Simulation summary

Zr4AsTe5 [C2/m, #12] by r²SCAN+rVV10 -> elastic constant C46 -6.6 GPa